With Boltzmann equation in r²SCAN+U, we obtain for rhombohedral Mn3WO6 (R-3) (remark: without scattering by spins) a ratio of κph along the most conductive direction to that along the least conductive (300 K, Boltzmann equation, r²SCAN+U) of 1.15, a lattice thermal conductivity along the least conductive direction at 300 K (BTE, r2SCAN+U) of 1.86 W/m·K and an average lattice thermal conductivity at 300 K (r2SCAN+U) of 2.05 W/m·K.
Calculations on orthorhombic CdMnSnO4 (Imma) with Boltzmann equation in r²SCAN+U (remark: without scattering by electrons or spins) yield a ratio of κph along the most conductive direction to that along the least conductive (300 K, Boltzmann equation, r²SCAN+U) of 1.37, a lattice thermal conductivity along the least conductive direction at 300 K (BTE, r2SCAN+U) of 8.17 W/m·K and an average lattice thermal conductivity at 300 K (r2SCAN+U) of 9.30 W/m·K.
Calculations on triclinic K2Cu3Ge5O14 (P-1) with Boltzmann equation in r²SCAN+U (remark: without scattering by spins) yield a ratio of κph along the most conductive direction to that along the least conductive (300 K, Boltzmann equation, r²SCAN+U) of 2.46, a lattice thermal conductivity along the least conductive direction at 300 K (BTE, r2SCAN+U) of 1.29 W/m·K, an orientation-averaged phonon thermal conductivity at T = 300 K from r²SCAN+U Boltzmann transport calculations of 2.29 W/m·K and a r2SCAN+U direction-averaged lattice thermal conductivity κL for 20 nm grains at 300 K of 1.44 W/m·K.
With Boltzmann equation in r²SCAN+U, we obtain for tetragonal CuCrSbO6 (P42nm) (remark: without scattering by spins) a ratio of κph along the most conductive direction to that along the least conductive (300 K, Boltzmann equation, r²SCAN+U) of 1.13, a lattice thermal conductivity along the least conductive direction at 300 K (BTE, r2SCAN+U) of 13.61 W/m·K and an average lattice thermal conductivity at 300 K (r2SCAN+U) of 14.2 W/m·K.
With Boltzmann equation in r²SCAN+U, we obtain for double perovskite Ba2MnWO6 (remark: without scattering by spins) a ratio of κph along the most conductive direction to that along the least conductive (300 K, Boltzmann equation, r²SCAN+U) of 1.00, a lattice thermal conductivity along the least conductive direction at 300 K (BTE, r2SCAN+U) of 4.31 W/m·K and an average lattice thermal conductivity at 300 K (r2SCAN+U) of 4.31 W/m·K.
With Boltzmann equation in r²SCAN+U, we obtain for rhombohedral CaCoTi(PO4)3 (R3c) (remark: without scattering by spins) a ratio of κph along the most conductive direction to that along the least conductive (300 K, Boltzmann equation, r²SCAN+U) of 1.02, a lattice thermal conductivity along the least conductive direction at 300 K (BTE, r2SCAN+U) of 1.83 W/m·K and an average lattice thermal conductivity at 300 K (r2SCAN+U) of 1.86 W/m·K.
With Boltzmann equation in r²SCAN+U, we obtain for monoclinic Cr2O3(PO4) (P21) (remark: without scattering by spins) a ratio of κph along the most conductive direction to that along the least conductive (300 K, Boltzmann equation, r²SCAN+U) of 1.89, a lattice thermal conductivity along the least conductive direction at 300 K (BTE, r2SCAN+U) of 1.95 W/m·K, an orientation-averaged phonon thermal conductivity at T = 300 K from r²SCAN+U Boltzmann transport calculations of 2.55 W/m·K and a r2SCAN+U direction-averaged lattice thermal conductivity κL for 50 nm grains at 300 K of 1.8 W/m·K.
Calculations on triclinic perovskite BiNiO3 with Boltzmann equation in r²SCAN+U (remark: without scattering by spins) yield a ratio of κph along the most conductive direction to that along the least conductive (300 K, Boltzmann equation, r²SCAN+U) of 1.47, a lattice thermal conductivity along the least conductive direction at 300 K (BTE, r2SCAN+U) of 2.65 W/m·K, an orientation-averaged phonon thermal conductivity at T = 300 K from r²SCAN+U Boltzmann transport calculations of 3.21 W/m·K and a r2SCAN+U direction-averaged lattice thermal conductivity κL for 50 nm grains at 300 K of 1.9 W/m·K.